Simulation summary

Within PET-OMAD-S (machine-learned potential), the ordered TaW0.8Mo0.2(101) surface (space group P4/mmm) (12.6 Å thick) is found to have a surface energy of 3.5 J/m². Within optB86b-vdW, the Sb_Bi defect in BiScMg2O6 (space group R3) (substituted fraction x = 1/4) (remark: doubtful: it includes the strain energy of another functional's geometry) is found to have a substitution energy of -2.3 eV. Within r2SCAN+D3(BJ)-ATM, the LuRbFr2F6(110) surface (space group Fm-3m) (6.8 Å thick) is found to have a surface energy of 0.3 J/m². The Sn_Ge defect in Y5Ge3C (space group P6_3/mcm) (Sn doping level: 8.33%) was studied in r2SCAN+D3(BJ)-ATM, where its density of states within about 0.4 eV of the Fermi level equals 0.454 states/eV per atom. the Ni3Te2Se4(110) surface (space group C2/m) (3.6 Å thick) was studied in r2SCAN, where its work function equals 4.8 eV. Within BEEF-vdW, Zn5Pd4Zr (space group P4/mmm) (remark: doubtful: it includes the strain energy of another functional's geometry) is found to have a formation energy of -0.5 eV per atom. The neutral V_P defect (next to 2 Al and 2 In) in ordered In0.5Al0.5P (space group Aem2) (periodic cell with 32 atoms) was studied in r2SCAN, where its mean outward shift of the defect site's first shell of neighbours equals -0.108 Å and its largest shift of a host atom equals 0.645 Å. Within r2SCAN+D3(BJ), the B_C defect in rocksalt ThC (space group Fm-3m) (substituted fraction x = 1/16) is found to have a density of states within about 0.4 eV of the Fermi level of 0.460 states/eV per atom.